DFT results

When a (11-20)-oriented HfYN₂ surface (R-3m, rhombohedral) (8.2 Å film) is calculated with r2SCAN+SOC, the D(E) averaged from about 0.2 eV below to about 0.2 eV above E_F is 0.437 states/eV per atom.
We ran DFT (PBEsol) on a (010)-oriented TiAs2-type HfSb₂ surface (11.2 Å film) and found that its surface energy σ is 1.01 J/m².
When Sn replacing In (site 3 of 3) in AlIn₃P₂Sb₂ (Pm, monoclinic) (1 in 12) is calculated with r2SCAN meta-GGA, the calculated maximum bandgap in the neighbourhood of the Fermi energy is 0.247 eV and the calculated HOMO-LUMO gap is 0.000 eV.
We ran r2SCAN+rVV10 on Mo replacing Sn in chalcopyrite SnCdAs₂ (1 in 8) and found that its total magnetic moment per cell is 2 μ_B and its maximum local spin moment is 1.385 μ_B.
We ran PET-MAD-S 1.6+D3(BJ) (machine-learned potential) on Sr replacing Ca in Bi₂Ca₂Se₅ (P-3m1, trigonal) (1 in 8) and found that its ΔE_sub is -0.03 eV.
We ran DFT (PBEsol) on Ag replacing Mg (5-fold site) in Mg₅Si₃ (I4/mcm, tetragonal) (1 in 40) and found that its ΔE_sub is 0.58 eV.
When RbK2OsO4 (I-4m2) is calculated with WC, the magnetic moment is 0.12 μ_B/atom.
We ran r2SCAN meta-GGA on Ga substituting for Cu in Cu2ZnSiSe4 (Pmn21) (1 in 8) and found that its a-axis length is 7.749 angstrom, its lattice constant b is 6.857 angstrom, its lattice constant c is 6.489 angstrom and its per-atom volume change ΔV/V_0 is 1.980 %.
When a neutral Cs monovacancy (next to 3 F and 3 H) in Cs₃H₂F (P-3m1, trigonal) (24-atom cell) is calculated with DFT (PBEsol) (remark: doubtful: the moment doesn't fit the electron count, so bands are partly filled on this k-mesh), the total magnetic moment per cell is 0.891 μ_B and the maximum local spin moment is 0.159 μ_B.
We ran DFT-LDA on GaIn₂Mg₃ (Cmmm, orthorhombic) and found that its D(E) averaged from about 0.4 eV below to about 0.4 eV above E_F is 0.371 states/eV per atom.
In the lab, bulk OsP4 (h, triclinic, P-1) shows a band gap of 0.6 eV (powder, 450 to 500 K, thermal gap, twice the resistivity activation energy, resistivity vs temperature). When a (001)-oriented β-OsP₄ surface (P-1, triclinic) (11.7 Å film) is calculated with HISS, the calculated direct gap E_g,dir is 1.401 eV.
When Cs2Te3 (Immm) is calculated with LAK (remark: doubtful: it includes the strain energy of another functional's geometry), the ΔH_f is -0.85 eV atom⁻¹.